Computed values

## IrP2 in P21/c, on the lattice of IrAs2
PBE results
calculated band gap: 0.85 eV
experiment: unstrained IrP2 (P21/c): optical gap = 1.1 eV (298 K)

## orthorhombic ZnSiN2 in Pna21, +2.25% shear strain between [010] and [001]
HSE06@PBE results
calculated band gap: 4.62 eV